Q: What does r2SCAN+rVV10 give for SiO₂(101) (α-cristobalite, starting termination 4.9 F/nm², then O → 2 F at 2.5 sites/nm²) (cell area 1.63 nm²)?
A: The vacuum-level shift ΔE_vac from the unmodified surface, with the slab-interior potential as reference is 0.08 eV.

Task: estimate the RPBE//r2SCAN+rVV10 result for the previously adsorbate-free (110) face of rutile-structure TiO₂ loaded with 3.5 HBr per square nanometer (cell area 1.15 nm²) (remark: sensitive to the slab's thickness).
Answer: vacuum-level shift ΔE_vac from the unmodified surface, with the slab-interior potential as reference 0.64 eV

Q: What does r2SCAN+rVV10 give for initially bare bixbyite Y2O3(111), after adsorbing 0.5 HF per nm² (1.94 nm² cell)?
A: The vacuum-level shift ΔE_vac from the unmodified surface, with the slab-interior potential as reference is -0.15 eV.

Q: What does RPBE//r2SCAN+rVV10 give for rearranged OH-terminated amorphous Al₂O₃ with 0.9 OH/nm² replaced by Cl (cell area 1.11 nm²) (remark: one patch of a glass that a learned potential made)?
A: The vacuum-level shift ΔE_vac from the unmodified surface, with the slab-interior potential as reference is 0.31 eV.